First-principles data

According to rMS-RPBEl, monoclinic NaICl<sub>2</sub> (C2/c) (remark: doubtful) has a hole conductivity effective mass (directional harmonic mean) of 2.119 m0.

At the GGA-PBEsol level, tetragonal NiIr<sub>5</sub> (P4/mmm) shows an average volume per atom of 13.5 Å^3/atom.

According to GGA-PBEsol, PtNiGe2Si2 (R-3m) (-1.2% uniaxial strain along [0001]) has an average volume per atom of 15.6 Å^3/atom.

At the GGA-PBEsol level, tetragonal GaZn<sub>2</sub>Au (P4/mmm) shows a computed VBM–CBM gap of 0.00 eV.